At the r²SCAN level, tetragonal Pd₅YGe [P4/mmm] shows a first-neighbor distance r(Pd–Ge) of 2.50 Å and a first-neighbor distance r(Y–Pd) of 2.86 Å.
At the r²SCAN level, orthorhombic Sn₄Pd₅Sr₂ [Fmmm] shows a Sr-site Vzz of 3.70 ×10²¹ V/m², an EFG asymmetry (Sr) of 0.35, a Sr quadrupolar coupling constant CQ (absolute value) of 27.3 MHz, a highest nuclear quadrupole resonance frequency of strontium of 4.50 MHz, a Sn-site Vzz of -15.7 ×10²¹ V/m² and an EFG asymmetry (Sn) of 0.63.
At the r²SCAN level, tetragonal AlPt₅Ti₄ [P4/mmm] shows a first-neighbor distance r(Ti–Pt) of 2.72 Å, a first-neighbor distance r(Pt–Al) of 2.74 Å and a shortest Ti–Ti bond length of 2.74 Å.
According to r2SCAN shifted to the HSE06 gap, orthorhombic IrK₂RbO₂ [Pnnm] has a static refractive index n(0) of 1.95, an optical dielectric constant of 3.79, a refractive index at 589 nm of 2.05, a birefringence in the long-wavelength limit of 0.032, an optical anisotropy Δn (589 nm) of 0.071 and an Abbe number of 10.